First-principles data

Within DD-r2SCANH with spin-orbit coupling, NaRhPbH6 in F-43m is found to have a computed band-gap energy of 2.94 eV.
Within r2SCAN, Ag4PbSI4 in P3m1 is found to have a ρ_calc of 5.76 g/cc, an energy relative to competing phases of 33 meV atom⁻¹ and a cohesive energy of 2.58 eV per atom.